First-principles data

Ga3Au5Ca4 in Cm by r2SCAN meta-GGA (remark: metallic, and in good metals electrons carry most of the heat) -> bulk modulus divided by modulus of rigidity 2.65, longitudinal acoustic velocity 3.50 km/s, S-wave velocity V_S 1.75 km/s, average speed of sound 1.97 km/s, Debye temperature 210 K, minimum lattice thermal conductivity κ_min 0.50 W/m-K